DFT results

- zinc blende InP, diffusion of interstitial W, q = +1, unpaired electrons: 1: HSE06 hybrid DFT (remark: The search reached its limit of time before it had tried every likely hop, so a lower path is likelier than usual; If the spin changes on the way, to 3 unpaired electrons, the barrier in r2SCAN could be as low as 0.95 eV; If the spin changes on the way, to 3 unpaired electrons, the barrier in HSE06 could be as low as 0.78 eV) migration barrier for 3D diffusion 1.11 eV
- zinc blende CdTe, Sc–vacancy pair moving on the Cd sublattice, q = -1: HSE06 hybrid DFT migration barrier for 3D diffusion 1.06 eV, highest transition-state energy among solute hops 0.82 eV
- C16 CuAl2, diffusion of interstitial Al, path: the easiest: r2SCAN on a learned potential's paths activation barrier for hopping 0.19 eV
- ordered zinc blende Si0.5Ge0.5, diffusion of interstitial Sb, q = +1: r2SCAN meta-GGA (remark: In r2SCAN a form with the displaced host atom further from the guest, or the host further rearranged, lies up to 0.2 eV below the lowest compact form; In r2SCAN the search met a form with two or more host atoms on other elements' sites, 1.3 eV under the path's top) activation energy for 3D migration 0.99 eV
- zinc blende ZnTe, diffusion of interstitial W, q = 0, unpaired electrons: 4: HSE06 hybrid DFT (remark: The search reached its limit of time before it had tried every likely hop, so a lower path is likelier than usual; this method missed its lab check) activation energy for 3D migration 0.81 eV
- zinc blende BN, diffusion of interstitial Pt, q = 0: RPA+ on HSE06's orbitals (remark: HSE06's own value at that k-point differs by 0.35 eV from that with the cell's usual sampling, so the defect's levels disperse or its state differs; this method missed its lab check) activation energy for 3D migration 4.12 eV
- HfO2, H migration by the interstitial mechanism, polar orthorhombic, charge -1: RPA+ on r2SCAN's orbitals (remark: this method missed its lab check) migration energy Em parallel to [1 0 0] 0.76 eV
- wurtzite GaN, diffusion of interstitial B, q = +1: HSE06 hybrid DFT migration energy in the (0 0 1) plane 1.33 eV
- rock salt LiH, H diffusion via vacancies, q = +1: RPA+ on HSE06's orbitals E_mig for a single NN jump of 2.83 Å 0.56 eV
- tetragonal SnO, diffusion of interstitial Au, q = +1: r2SCAN meta-GGA migration energy in the (0 0 1) plane 0.30 eV, upper-bound estimate of the three-dimensional migration energy barrier 2.91 eV
- In2O3, Si migration by the interstitial mechanism, bixbyite, charge +4: RPA+ on r2SCAN's orbitals (remark: this method missed its lab check) activation energy for 3D migration 2.35 eV
- rhombohedral LiTaO3, diffusion of interstitial Zr, q = +4: HSE06 hybrid DFT (remark: The r2SCAN search in the smaller supercell gave a path whose top lies 0.2 eV above this path's highest saddle in that same cell; In r2SCAN the search met a form with two or more host atoms on other elements' sites, 1.7 eV under the path's top) migration barrier for 3D diffusion 4.24 eV
- monoclinic ZrO2, diffusion of interstitial Ru, q = +1, unpaired electrons: 1: HSE06 hybrid DFT migration energy in the (1 0 0) plane 3.02 eV
- bulk 2H-WS2, diffusion of interstitial Mo, q = +1, unpaired electrons: 5: r2SCAN meta-GGA (remark: r2SCAN's barrier changed by -0.10 eV from the smaller supercell to the larger, so it may not be converged in the cell's size) migration energy in the (0 0 1) plane 0.72 eV
- diamond-cubic Ge, diffusion of interstitial N, q = -1: HSE06 hybrid DFT (remark: At the lowest form or the saddle a carrier is only weakly bound, and spreads over much of the supercell) activation energy for 3D migration 0.76 eV
- diamond-cubic Si, N–vacancy pair moving on the Si sublattice, q = -1, unpaired electrons: 2: r2SCAN meta-GGA (remark: this method missed its lab check) activation energy for 3D migration 2.84 eV